| Crystal | Case | Theory | Remark | Forward activation energy [eV] |
|---|---|---|---|---|
| near-interface Si dangling bond with two O and one Si back-bonds at SiO2 on Si(110) | 1.4 Å into the amorphous SiO2 from interface 1, total charge 0, reaction: among the atoms of Si• + H2S, a step that breaks S-H and forms Si-H | RPBE | one path at one site in one model; a more direct path may be much lower; the reactants have a lower arrangement; not checked against measurements | 0.17 |
| an O vacancy near the interface of SiO2 on the polar faces of 4H-SiC | 5.2 Å into the amorphous SiO2 from interface 1, the Si face, (0001), of 4H-SiC against SiO2, total charge +1, reaction: Si-H-Si → Si-Si + H on a nearby anion | DFT (r2SCAN) | one path at one site in one model; not checked against measurements | 2.48 |